Simulation summary

- TaTiRh6 in Fm-3m: AM05 (remark: doubtful: it includes the strain energy of another functional's geometry) ΔH_mix relative to TiRh3 (Pm-3m) and TaRh3 (Pm-3m) -4.049 meV per atom